First-principles data

GGA-PBEsol run on SrAu2AgAl2 in P-3m1 finished: enthalpy of formation = -0.5 eV/atom